{"compound": "Ru at the Σ5 CSL twist boundary on the (001) plane of fcc Rh", "system": "substituting for Rh, 2.77 solute atoms per nm²", "method": "PBEsol + Landauer transport", "remark": "the same calculation in r2SCAN missed its lab check on pure metals' clean boundaries; may not be converged", "specific resistance added to the clean boundary's [fΩ m²]": 0.033, "specific resistance [fΩ m²]": 0.454, "mean electron reflection probability [%]": 51.7, "Landauer conductance per area [×10¹⁵ S/m²]": 1.140}
{"compound": "α-quartz SiO2", "space_group": "P3221", "system": "S on O's site next to interstitial Na, charge 0, spin 1/2, about C1 symmetry, nucleus: O with 2 Si at 1.59 to 1.70 Å and 1 Na at 2.17 Å, 1.7 Å from the atom with the most spin", "method": "r2SCAN on HSE06 geometries", "remark": "in a test radical the isotropic part was over 25% off the all-electron value", "isotropic ¹⁷O hyperfine coupling a [MHz]": -30.8, "axial ¹⁷O hyperfine coupling b (A∥ = a + 2b) [MHz]": -2.21}
{"compound": "the aqueous cleavage of the Si-N bond of Si(OH)3-NHSi(OH)3 (a cluster model of silicon nitride) by OH⁻ with N(CH3)4⁺", "system": "3 further explicit waters, etchant at 1 mol/L, its parts already together, associative path", "method": "ωB97M-V/SMD//B3LYP-D4", "remark": "this method missed its lab check; the change with temperature is unreliable; ωB97M-V's Si-N barriers are far below those from measured etch rates", "Gibbs energy barrier at 80 °C (largest rise from the reactants or any minimum reached first) [kJ/mol]": 57.5, "log10 of the Eyring rate per bond in s⁻¹ (80 °C, 1 mol/L of preassociated etchant)": 4.4}
{"compound": "regular Ge-Ge bond with added F near the interface of GeO2 on Ge(001)", "system": "1.1 Å into the Ge from interface 1", "method": "TASK", "remark": "one site in one model; shallow levels aren't counted", "stable charge with the Fermi level at the VBM of Ge [e]": 1, "stable charge with the Fermi level at the CBM of Ge [e]": -1}
{"compound": "ZnO", "system": "Ag_Zn–V_O pair, charge +2, spin 1/2, about Cs symmetry, nucleus: Zn with 4 O at 1.95 to 2.00 Å, 3.07 Å from the atom with the most spin, mean of 2 alike", "method": "r2SCAN on HSE06 geometries", "remark": "the isotropic part lacks core polarization", "isotropic ⁶⁷Zn hyperfine coupling a [MHz]": -7.00, "axial ⁶⁷Zn hyperfine coupling b (A∥ = a + 2b) [MHz]": 1.21}
{"compound": "low-density non-crystalline InGaZnO4 (mass density 5.24 g/cm³)", "system": "Ga atom (neighbours O at 1.80, 1.84, 1.85 and 1.91 Å; nearest metal In at 3.11 Å; 3.76 Å from the defect) at interstitial H (charge +1; as a hydroxyl; nearest metals Ga at 2.4 Å, Ga at 2.6 Å, In at 2.8 Å, In at 3.1 Å and Zn at 3.3 Å)", "method": "r²SCAN", "remark": "not checked against measurements; a learned potential made the glass; includes a lasting rearrangement of the glass; without the cell's charged background, about 0.2 eV higher per unit of positive charge; with the core hole its sign may differ", "initial-state Ga 1s binding-energy shift (relative to its element's mean in the defect-free film) [eV]": 0.29, "initial-state Ga 1s binding-energy shift (relative to the same atom without the defect) [eV]": 0.53}
{"compound": "tetragonal InAlP2", "space_group": "#115", "system": "Ta_Al center", "method": "HSE", "remark": "spin-orbit coupling matters here, and is left out; less sure for a partly filled d or f shell", "transition level above valence band (+2/+1) [eV]": 0.50, "transition level below conduction band (+2/+1) [eV]": 1.77, "transition level above valence band (+1/0) [eV]": 1.10, "transition level below conduction band (+1/0) [eV]": 1.17}
{"compound": "cubic GaP", "space_group": "#216", "system": "in shear on (111) along [11-2], other stresses relaxed", "method": "r²SCAN", "strain normal to the plane (at 42% shear strain) [%]": -1.7, "strain normal to the plane (at 45.5% shear strain) [%]": -2.2, "strain normal to the plane (at 49% shear strain) [%]": -2.6, "strain normal to the plane (at 52.5% shear strain) [%]": -3.1}